Computed values

At the r²SCAN+rVV10 level, C$_6$H$_8$CdCl$_2$N$_2$ [No. 11] shows an energy above hull of 137 meV/atom, a cohesive energy of 4.46 eV/atom and a density of 2.24 g/cm³.